Computed values

We ran r²SCAN+rVV10 on In2Se5 in C2/c, monoclinic and found that its heat of formation is -0.46 eV per atom.